Calculated properties

| formula | space group | method | result |
|---|---|---|---|
| Ba3GaSe4Cl | Pnma, No. 62 | r²SCAN + SOC | valence spin splitting 0.00 meV; valence spin splitting coefficient α 0.00 eV Å; conduction spin splitting 0.00 meV; conduction spin splitting coefficient α 0.00 eV Å |
| Fe7(HPO4)4(PO4)2 | P-1, No. 2 | r²SCAN+U | mean Bader charge (Fe) 1.55 e; mean Bader charge (H) 0.66 e; mean Bader charge (P) 3.88 e; mean Bader charge (O) -1.53 e |